Within r2SCAN meta-GGA, an O atom (bonded to 1 In and 2 Ga; to 1 In and 3 Ga without the defect; 3.46 Å from the defect) at an O vacancy (charge 0; the missing O was bonded to 3 In and 1 Zn; nearest metals In at 1.4 Å, In at 2.0 Å, In at 2.7 Å, Zn at 2.7 Å and Ga at 3.1 Å) in InGaZnO4 (amorphous, quench rate = 3 K/ps) (remark: such values missed their lab check; a learned potential made the glass; it may ionize in a larger cell) is found to have a quadrupole coupling C_Q of ¹⁷O of 5.03 MHz and a field-gradient asymmetry η of 0.49.